Computed values

Task: estimate the hybrid DFT (HSE06) result for Pb3CaTe4 (R-3m).
Answer: computed band gap 1.47 eV

Task: estimate the G0W0 with spin-orbit coupling result for Al2Sr3As4 (C2/c).
Answer: computed band gap 2.20 eV

Task: estimate the DFT (r2SCAN) result for MoNCl3 (P-1).
Answer: computed band gap 1.95 eV

Task: estimate the HSE06+D3 result for NaGe2N3 (Cmc21).
Answer: computed band gap 4.28 eV